* AsSmTe in No. 62: r2SCAN+rVV10 mean Bader basin volume (Sm) 18.6 Å³, mean Bader basin volume (As) 24.8 Å³, mean Bader basin volume (Te) 35.0 Å³
* CdK4P2 in No. 166: r2SCAN+rVV10 bulk modulus 19 GPa
* HoMn12 in No. 119: r²SCAN absorption of a small sphere in water (400 to 700 nm) 14 μm²/μm³, absorption of a small sphere in water (700 to 1350 nm) 4.7 μm²/μm³
* Cl11FeLa6 in No. 12: HSE sizes of the largest moments within atomic spheres (Fe) 1.52 μB, sizes of the largest moments within atomic spheres (La) 0.11 μB
* Se2Te4V3 in No. 156: r2SCAN+rVV10 sizes of spin moments (with spin-orbit coupling, V) 1.21 μB
* Au5MnZn in No. 123: r²SCAN largest spin moment within a sphere 4.40 μB
* Y12InGa6 in Im-3: r²SCAN highest NQR line (Ga) 6.26 MHz
* C7H5Cl2O2Re in No. 11: r2SCAN+rVV10 nearest neighbours (H–C) 1.08 Å, nearest neighbours (C–O) 1.15 Å, nearest neighbours (Re–C) 1.91 Å, nearest neighbours (Re–Cl) 2.45 Å
* AgSc3Zn8 in No. 160: r²SCAN formation energy -0.32 eV/atom
* Ca3PSb in No. 59: r2SCAN+rVV10 volume 28.6 Å³/atom
* Co2RuZr3 in No. 123: r²SCAN magnetic moment 0.33 μB/atom
* Cu3AsTe4 in I-42m: r2SCAN+rVV10 volume 26.1 Å³/atom
* MgRb2Se6U2 in No. 12: r2SCAN+rVV10 magnetisation 0.13 T, spin polarisation at Fermi level 100 %
* PbOsO4 in Cmcm: r²SCAN formation energy -1.20 eV/atom
* AlCu2GaSr in No. 129: r²SCAN quadrupole coupling size (Ga) 15.4 MHz, highest NQR line (Ga) 7.71 MHz, field gradient Vzz (Al) 0.38 ×10²¹ V/m², field gradient's asymmetry (Al) 0.00, quadrupole coupling size (Al) 1.36 MHz, highest NQR line (Al) 0.408 MHz
* AuInTi2 in No. 59: r²SCAN mean Bader charge (Ti) 1.06 e, mean Bader charge (Au) -1.67 e, mean Bader charge (In) -0.46 e
* B6Ba7GeO18 in No. 148: r²SCAN bulk modulus 73 GPa
* Ruddlesden-Popper Ba3S7Zr2 in No. 136: r2SCAN+rVV10 energy above hull 0.0 meV/atom, cohesive energy 5.56 eV/atom, density 4.26 g/cm³
* CeCl3Gd in No. 12: r2SCAN+U distance to the next valence band of its spin 0.03 eV
* IrPd2Sn3Y3 in No. 189: r²SCAN reflectance (450 nm) 42 %, reflectance (550 nm) 47 %, reflectance (633 nm) 46 %, reflectance (650 nm) 45 %
* Na2PaS4Ti in No. 10: r²SCAN nearest neighbours (Ti–S) 2.61 Å, nearest neighbours (Pa–S) 2.70 Å, nearest neighbours (Na–S) 2.81 Å
* AuBaGdTe3 in No. 63: r2SCAN+rVV10 nearest neighbours (Au–Te) 2.76 Å, nearest neighbours (Gd–Te) 3.10 Å, nearest neighbours (Ba–Te) 3.47 Å
* O4ScW in No. 65: r2SCAN+U volume 11.7 Å³/atom
* Hf2MgNi2 in No. 127: r²SCAN nearest neighbours (Ni–Ni) 2.60 Å, nearest neighbours (Hf–Ni) 2.65 Å, nearest neighbours (Mg–Ni) 2.86 Å